rhombohedral MnAgCu2 (No. 166), at 15 GPa by r2SCAN → V/N 12.6 Å3/atom
triclinic Ag2CdZn3Ga2S8 (No. 1), at 8 GPa by HSE06 → calculated direct band gap 3.017 eV
rhombohedral KIrSe2 (No. 166) by optB88-vdW → min. optical phonon freq. at Γ (imag. as negative) 108.4 cm-1
tetragonal Cd2PbS3 (No. 139) by SevenNet-l3i5 (machine-learned potential) → E_form -0.49 eV per atom
orthorhombic Mg2PdO3 (No. 71) by TM (remark: doubtful: a missing or small moment may come from starting with too little spin, or none) → density of states within about 0.4 eV of the Fermi energy 0.486 states/eV per atom
cubic La6In2C (No. 225), at 1.5 GPa by r2SCAN → V/N 29.6 Å3/atom
orthorhombic CdMnSSe (No. 25), spins alternating (110) planes by r2SCAN (remark: doubtful: it includes the strain energy of another functional's geometry) → energy relative to the FM-initialized state -87.52 meV per Mn atom
monoclinic Pd6Ni2AuSn3 (No. 12) by BLYP (remark: doubtful: it includes the strain energy of another functional's geometry) → E_form -0.13 eV per atom
BaPbSnO4 (Cmc21) by PBEsol → electron effective mass m* 0.49 m_e
Rb2TaBr6 (Fm-3m), on the lattice of Cs2TaBr6 by PBEsol → bulk modulus 9 GPa
orthorhombic AgCu4Mg3Zn (No. 42) by r2SCAN → calculated E_g 0.00 eV
SrHSeBr (P63mc) by N12 → electron effective mass m* 0.40 m_e
monoclinic FrHgCu2S2 (No. 12) by BEEF-vdW → calculated E_g 0.00 eV
monoclinic ZrSn3Se8 (No. 8) by r2SCAN+D3(BJ) → E_form -0.69 eV per atom
triclinic Cs2AlGaC4O12 (No. 2), +1% uniaxial strain along [100] by PBEsol → onset of the high-absorption region (α ≥ 10/μm) 5.181 eV, spectral reflectance at 589 nm 7.646 %, refractive index n (λ = 589 nm) 1.764, k at 589 nm 0.000, refractive index n (λ = 193 nm) 2.133, k at 193 nm 0.547
monoclinic C4H4S2 (No. 4) by r2SCAN+D3(BJ)-ATM (remark: doubtful) → electron effective mass m* 5.12 m_e
CaAgAs (P-6m2) by RPA@r2SCAN → energy relative to the P63mc phase 97.70 meV atom⁻¹
Sr4Li3AgTe4F4 (I-42m), -3% uniaxial strain along [110] by HSE06 → calculated direct band gap 3.156 eV
tetragonal Pb4SnSTe4 (No. 139), -0.8% uniaxial strain along [001] by LDA → calculated E_g 0.21 eV
Ti6Sn2As (P-62m) by PBEsol → V/N 17.5 Å3/atom
tetragonal CsLi2Cl3 (No. 115), on the lattice of CsLi2Br3 by r2SCAN → bulk modulus 9 GPa
Tl2TaSBr5 (I4mm) by EV93 → electron effective mass m* 1.26 m_e
monoclinic InAlAsSb (No. 11) by LDA → calculated E_g 0.00 eV
cubic ReFe2Al (No. 216) by r2SCAN+SOC → magnetization M 1.20 μB per atom